Computed values

An O atom (neighbours Ga at 1.86 Å (which has 4 O), Ga at 1.93 Å (3 O), Zn at 2.06 Å (5 O), In at 2.51 Å (5 O); 2.58 Å from the defect) at an O vacancy holding one H (charge +1; as H on metal; the missing O was bonded to 2 In, 1 Ga and 1 Zn; nearest metals Ga at 1.8 Å, Zn at 2.2 Å, In at 2.6 Å, In at 2.8 Å and Ga at 3.3 Å) in amorphous InGaZnO4 (cooled at 270 K/ps) was studied in r2SCAN meta-GGA (remark: not checked against measurements; a learned potential made the glass; without the cell's charged background, about 0.2 eV higher per unit of positive charge; with the core hole its sign may differ), where its O 1s XPS binding energy shift (initial-state approximation) referenced to the mean of all O sites in the defect-free film equals 0.42 eV and its O 1s binding energy shift in the initial-state approximation, relative to the same atom without the defect equals 0.99 eV.